{"compound": "2H-WSe2", "space_group": "P63/mmc", "system": "+3.6% shear strain between [11-20] and [1-100]", "method": "rVV10", "lowest optical phonon at the zone centre (negative if imaginary) [cm⁻¹]": 19.92}
{"compound": "orthorhombic Hf3MoIr2 intermetallic", "space_group": "Cmmm, No. 65", "method": "DFT-HSE06", "volume [Å³ per atom]": 17.4}